Computed values

HSE06 run on CoMn2Sn in F-43m, nickel substitutional on manganese (next to 4 Co and 4 Mn), 1 out of 16 finished: average DOS within approximately ±0.4 eV of the Fermi level = 0.247 states/eV per atom, DOS spin polarization near E_F = 2.73 %, cell spin magnetic moment = 68.97 μB, maximum atom-resolved spin moment = 3.932 μB
r2SCAN run on Ni7Pd in R-3m, copper substitutional on nickel (site 3 of 4), doped with 3.57% copper finished: average DOS within approximately ±0.4 eV of the Fermi level = 1.158 states/eV per atom, DOS spin polarization near E_F = -74.62 %, cell spin magnetic moment = 20.49 μB, maximum atom-resolved spin moment = 0.800 μB